DFT results

formula; space group; case; theory; remark; result; experiment
intermetallic CaYPt₂; No. 38; -; hybrid DFT (HSE06); doubtful: it includes the strain energy of another functional's geometry; ΔH_f -1.2 eV/atom; -
ordered CdS₀.₂Se₀.₈; No. 160; -; HISS; -; calculated E_g 1.9 eV; -
Li2CdI4; C2/m; -; DFT-PBEsol; -; "polycrystalline shear wave velocity 1.133 km s⁻¹; elastic Debye temperature θ_D 118.3 K"; -
CsCdYF₆ (cesium cadmium yttrium fluoride); No. 149; on the lattice of RbCdYF6; DSH; -; calculated E_g 11.2 eV; -
SrO₂ (strontium oxide); No. 71; -; r²SCAN+D3(BJ)-ATM; -; ΔH_f -2.1 eV/atom; SrO2 (I4/mmm): formation enthalpy = -633.4 kJ/mol (298 K)
WMnMoAl; F-43m; -; MACE-MPA-0 (machine-learned potential); -; ΔH_f -0.1 eV/atom; -
Mn2Pb; P63/mmc; -; hybrid DFT (HSE06); doubtful; largest normal-mode wavenumber at the simulation cell's Brillouin-zone center 152.5 cm-1; -
Cl₂INa; No. 15; -; DFT (r2SCAN); -; "ρ 3.002 g/cm³; average nearest-neighbour interatomic distance 2.630 angstrom; unit-cell edge length a 14.75 angstrom; b 4.200 angstrom; unit-cell parameter c 8.066 angstrom; ∠(a, c) of the conventional cell 102.1 °"; -
KScC2O6; R-3; -; DFT-PBEsol; -; "elastic constant C33 40.01 GPa; elastic constant C44 15.01 GPa; Poisson's ratio from the Hill-averaged bulk and shear moduli 0.283; polycrystalline longitudinal sound velocity 5.519 km s⁻¹; polycrystalline shear wave velocity 3.038 km s⁻¹; elastic Debye temperature θ_D 431.2 K"; -
Ba4CoCuAg2N2; I4/mmm; -; DFT (LDA); doubtful: it includes the strain energy of another functional's geometry; ΔH_f -0.4 eV/atom; -
K₄ZnSb₂ (potassium zinc antimonide); No. 166; -; DFT-PBEsol; -; lowest q = 0 optical phonon frequency ν_opt (minus sign if imaginary) 24.93 cm-1; -
CuAg3; Pm-3m; -; EAM (force field); without LO-TO splitting; ω_max(Γ) 187 cm-1; -